Computed values

1. cubic BeCr4S8Zn in No. 216: DFT-r2SCAN formation energy -1.08 eV per atom
2. tetragonal F5RbTl4 in No. 87: PBE0 formation energy -1.92 eV per atom
3. La2SnI2 in R-3m: rev-vdW-DF2 formation energy -1.23 eV per atom
4. orthorhombic O6Po2Tl in No. 71: DFT-r2SCAN formation energy -0.79 eV per atom
5. Y2ZnTe4 in Fd-3m: HSE06+D3 formation energy -1.30 eV per atom
6. rhombohedral BaTiO3 in R3m: DFT-r2SCAN formation energy -3.42 eV per atom [experimental value: BaTiO3 (P4mm): formation enthalpy = -1659.8 kJ/mol (298 K)]
7. orthorhombic BiCa4Co5Y8 in No. 71: DFT-r2SCAN formation energy -0.10 eV per atom
8. Cl8FeLi6 Suzuki phase: r²SCAN+U formation energy -1.89 eV per atom
9. triclinic BrCl6SSb in No. 2: r²SCAN+D4 formation energy -0.60 eV per atom
10. ZrMn2C2 in P-3m1: DFT-r2SCAN formation energy -0.37 eV per atom
11. orthorhombic F3LiPb in No. 63: r²SCAN+rVV10 formation energy -2.75 eV per atom
12. orthorhombic B2CNNa in No. 51: DFT-r2SCAN formation energy -0.64 eV per atom
13. monoclinic H3I3NP in No. 8: optB86b-vdW formation energy -0.20 eV per atom
14. monoclinic B2Ca2O7Si in No. 4: DFT-HSE06 formation energy -2.92 eV per atom
15. Na2CrF4 in P21/c: DFT-r2SCAN formation energy -2.87 eV per atom
16. trigonal AlBeNaP2 in No. 156: DFT-HSE06 formation energy -0.61 eV per atom